Calculated properties

Task: estimate the hybrid DFT (HSE06) result for the lithium lutetium sulfide LiLuS2 (No. 141).
Answer: theoretical direct band gap 2.962 eV

Task: estimate the hybrid DFT (HSE06) result for a (11-20)-oriented surface of hafnium zirconium titanium nitride HfZrTi2N4 (No. 166) (6.2 Å thick film) (remark: doubtful: it includes the strain energy of another functional's geometry).
Answer: E_surf 2.90 J/m²